Computed values

At the LAK ΔSCF on r2SCAN geometries level, a Ga atom (with a share of the trapped electrons; neighbours O at 1.86, 1.92 and 1.99 Å; nearest metal In at 2.73 Å; 1.74 Å from the defect) at an O vacancy holding one H (charge -1; as H on metal; the missing O was bonded to 2 In and 1 Ga; nearest metals Ga at 1.7 Å, In at 1.8 Å, In at 2.2 Å, Ga at 3.3 Å and Zn at 3.5 Å) in amorphous InGaZnO4 (cooled at 3 K/ps) (remark: not checked against measurements; a learned potential made the glass; it may ionize in a larger cell; metals trap two of the electrons, and in HSE06 such forms are almost never as stable as charge +1; without the cell's charged background, about 0.2 eV higher per unit of positive charge) shows a core-level Ga 2p binding-energy shift (relative to its element's mean in the defect-free film) of -0.86 eV.